First-principles data

| crystal | symmetry | case | theory | remark | result | experimental value |
|---|---|---|---|---|---|---|
| Mn3Ir13 | Amm2 | - | PET-OMat-S (machine-learned potential) | not the ground state; without LO-TO splitting | highest-frequency Γ mode without LO–TO splitting 221 1/cm | - |
| 1T-TiS2 | P-3m1 | -1% uniaxial strain along [0001] | sX-LDA | - | calculated band gap 0.43 eV | unstrained TiS2 (C6, P-3m1): optical gap 0.7 eV (298 K, Ti1+xS2, x near 0) |
| Zr3Ni4Ge4 | Immm | [100]–[010] shear strain: +3% | PET-OMat-S (machine-learned potential) | - | energy relative to the unstrained structure 4.227 meV/atom; shear stress 2.959 GPa | - |
| RuInS4 | P2_1/c | - | DFT-PBEsol | - | volume per atom 18.1 Å³ per atom | - |